Computed values

At the r²SCAN level, an O atom (bonded to 4 Zn at 1.96 to 2.14 Å) in a-InZnO (In:Zn = 1:3) (melt-quench model no. 3, without defects) (remark: such values missed their lab check; a learned potential made the glass; the sign means little, as η is near 1) shows a NQCC C_Q for ¹⁷O of -2.22 MHz and a η (EFG) of 1.
According to LAK on r2SCAN geometries, an O atom (bonded to 1 In and 2 Zn; 3.53 Å from the defect) at an O vacancy holding one H (charge -1; as H on metal; the missing O was bonded to 2 In and 1 Ga; nearest metals Ga at 1.9 Å, In at 2.0 Å, In at 3.1 Å, Zn at 3.1 Å and In at 3.8 Å) in low-density amorphous InGaZnO4 (4.75 g/cm³) (remark: such values missed their lab check; a learned potential made the glass; it may ionize in a larger cell; metals trap two of the electrons, and in HSE06 such forms are almost never as stable as charge +1) has a NQCC C_Q for ¹⁷O of 4.27 MHz.
According to LAK on r2SCAN geometries, an O atom (bonded to 1 In, 2 Ga and 1 Zn; to 2 In and 2 Ga without the defect; 3.39 Å from the defect) at an O vacancy (charge +2; the missing O was bonded to 1 In, 1 Ga and 1 Zn; nearest metals Zn at 2.4 Å, In at 2.5 Å, Ga at 2.8 Å, Zn at 3.1 Å and Zn at 3.3 Å) in amorphous oxide with a metal composition of In:Ga:Zn = 1:3:2 (remark: such values missed their lab check; a learned potential made the glass) has a NQCC C_Q for ¹⁷O of 2.75 MHz.
According to r2SCAN with semicore states, an O atom (bonded to 2 In and 1 Ga at 1.84 to 2.26 Å) in amorphous oxide with a metal composition of In:Ga:Zn = 10:1:1 (melt-quench model no. 4, without defects) (remark: such values missed their lab check; a learned potential made the glass) has a NQCC C_Q for ¹⁷O of 5.42 MHz.
At the LAK on r2SCAN geometries level, an O atom (bonded to 2 In and 2 Zn; 3.10 Å from the defect) at an O vacancy holding one H (charge +1; as H on metal; the missing O was bonded to 2 In and 2 Zn; nearest metals Zn at 1.9 Å, In at 2.1 Å, In at 2.9 Å, Zn at 3.1 Å and Ga at 3.1 Å) in amorphous In-Ga-Zn oxide (In:Ga:Zn = 3:1:2) (remark: such values missed their lab check; a learned potential made the glass; the sign means little, as η is near 1) shows a NQCC C_Q for ¹⁷O of -0.71 MHz.
At the LAK on r2SCAN geometries level, an O atom (bonded to 1 In and 3 Zn; 3.43 Å from the defect) at interstitial H (charge -1; as a hydroxyl; nearest metals Zn at 2.4 Å, Ga at 2.4 Å, Zn at 2.6 Å, Ga at 2.9 Å and Zn at 3.2 Å) in amorphous oxide with a metal composition of In:Ga:Zn = 1:3:6 (remark: such values missed their lab check; a learned potential made the glass; it may ionize in a larger cell; metals trap two of the electrons, and in HSE06 such forms are almost never as stable as charge +1) shows a NQCC C_Q for ¹⁷O of 1.74 MHz.
At the HSE06 on r2SCAN geometries level, an O atom (neighbours Ga at 1.92 Å (which has 4 O), In at 2.12 Å (5 O), In at 2.15 Å (5 O); 2.53 Å from the defect) at an O vacancy (charge 0; the missing O was bonded to 3 Ga; nearest metals Ga at 1.5 Å, Ga at 1.7 Å, Ga at 2.5 Å, In at 3.0 Å and Ga at 3.3 Å) in a-InGaO (In:Ga = 1:1) (remark: such values missed their lab check; a learned potential made the glass; the sign means little, as η is near 1) shows a NQCC C_Q for ¹⁷O of 4.05 MHz and a η (EFG) of 0.90.
At the HSE06 on r2SCAN geometries level, an O atom (bonded to 3 In and 1 Ga; 3.94 Å from the defect) at interstitial H (charge +1; as a hydroxyl; nearest metals In at 2.7 Å, In at 2.8 Å, In at 2.9 Å, In at 3.0 Å and In at 3.1 Å) in amorphous oxide with a metal composition of In:Ga:Zn = 4:1:1 (remark: such values missed their lab check; a learned potential made the glass; includes a lasting rearrangement of the glass) shows a NQCC C_Q for ¹⁷O of 3.71 MHz.
At the r²SCAN level, an O atom (bonded to 2 In and 1 Ga at 1.81 to 2.13 Å) in amorphous oxide with a metal composition of In:Ga:Zn = 2:1:1 (melt-quench model no. 5, without defects) (remark: such values missed their lab check; a learned potential made the glass) shows a NQCC C_Q for ¹⁷O of 5.01 MHz and a η (EFG) of 0.45.
According to LAK on r2SCAN geometries, an O atom (bonded to 1 In, 1 Ga and 1 Zn; 3.47 Å from the defect) at interstitial H (charge +1; as a hydroxyl; nearest metals Zn at 2.5 Å, In at 2.6 Å, In at 2.9 Å, In at 3.1 Å and Ga at 3.2 Å) in amorphous oxide with a metal composition of In:Ga:Zn = 4:2:3 (remark: such values missed their lab check; a learned potential made the glass) has a NQCC C_Q for ¹⁷O of 4.31 MHz.
According to r²SCAN, an O atom (of a hydroxyl; neighbours Ga at 1.96 Å (which has 5 O), Ga at 1.98 Å (5 O); H at 0.969 Å; 0.97 Å from the defect) at interstitial H (charge -1; as a hydroxyl; nearest metals Ga at 2.3 Å, Ga at 2.4 Å, Ga at 2.4 Å, Ga at 2.9 Å and Ga at 3.0 Å) in a-GaZnO (Ga:Zn = 5:1) (remark: such values missed their lab check; a learned potential made the glass; metals trap two of the electrons, and in HSE06 such forms are almost never as stable as charge +1; the sign means little, as η is near 1) has a NQCC C_Q for ¹⁷O of 6.41 MHz and a η (EFG) of 0.94.
At the HSE06 on r2SCAN geometries level, an O atom (bonded to 2 In, 1 Ga and 1 Zn; 4.00 Å from the defect) at interstitial H (charge +1; as a hydroxyl; nearest metals In at 2.5 Å, Zn at 2.6 Å, In at 2.8 Å, In at 2.8 Å and Zn at 2.8 Å) in amorphous oxide with a metal composition of In:Ga:Zn = 3:1:1 (remark: such values missed their lab check; a learned potential made the glass; includes a lasting rearrangement of the glass) shows a NQCC C_Q for ¹⁷O of 2.46 MHz.
At the HSE06 on r2SCAN geometries level, an O atom (bonded to 4 In; 2.58 Å from the defect) at an O vacancy holding one H (charge -1; as H on metal; the missing O was bonded to 2 In and 1 Ga; nearest metals In at 2.0 Å, In at 2.0 Å, In at 3.4 Å, In at 3.4 Å and In at 3.5 Å) in a-InGaO (In:Ga = 3:1) (remark: such values missed their lab check; a learned potential made the glass; metals trap two of the electrons, and in HSE06 such forms are almost never as stable as charge +1) shows a NQCC C_Q for ¹⁷O of -2.04 MHz.
According to r²SCAN, an O atom (bonded to 3 In; 3.09 Å from the defect) at an O vacancy holding two H (charge 0; as two H on metals; the missing O was bonded to 4 In; nearest metals In at 2.0 Å, In at 2.1 Å, In at 2.9 Å, In at 3.2 Å and In at 3.6 Å) in am-In2O3 (remark: such values missed their lab check; a learned potential made the glass; the structure isn't a minimum in HSE06) has a NQCC C_Q for ¹⁷O of 5.15 MHz and a η (EFG) of 0.60.
At the LAK on r2SCAN geometries level, an O atom (bonded to 2 In and 1 Ga; 2.92 Å from the defect) at an O vacancy holding one H (charge -1; as H on metal; the missing O was bonded to 3 In and 1 Ga; nearest metals In at 1.7 Å, Ga at 2.2 Å, In at 2.2 Å, Ga at 2.5 Å and Ga at 3.5 Å) in a-InGaO (In:Ga = 2:1) (remark: such values missed their lab check; a learned potential made the glass; metals trap two of the electrons, and in HSE06 such forms are almost never as stable as charge +1) shows a NQCC C_Q for ¹⁷O of 3.21 MHz.
At the LAK on r2SCAN geometries level, an O atom (bonded to 1 In and 2 Ga at 1.82 to 2.25 Å) in amorphous oxide with a metal composition of In:Ga:Zn = 1:1:4 (melt-quench model no. 2, without defects) (remark: such values missed their lab check; a learned potential made the glass) shows a NQCC C_Q for ¹⁷O of 5.11 MHz.